r2SCAN gives orthorhombic InSnF$_{5}$ (Immm, #71) (under biaxial strain of +1.5% in the (001) plane) (remark: without LO-TO splitting) a highest phonon wavenumber at q = 0 (without LO–TO splitting) of 575 1/cm. PBEsol gives orthorhombic TlInZnSiTe$_{4}$ (I222, #23) (ε_[100] = +0.5%, uniaxial) (remark: without LO-TO splitting) a highest phonon wavenumber at q = 0 (without LO–TO splitting) of 331 1/cm. PET-OMat-S (machine-learned potential) gives SnGe2Si5 (Pmm2) (-3.6% biaxial strain in the (100) plane, other dimensions held) (remark: without LO-TO splitting) a highest phonon wavenumber at q = 0 (without LO–TO splitting) of 503 1/cm. PBEsol predicts that LuPb (Cmcm) (on the lattice of ScPb) (remark: without LO-TO splitting) has a highest phonon wavenumber at q = 0 (without LO–TO splitting) of 150 1/cm.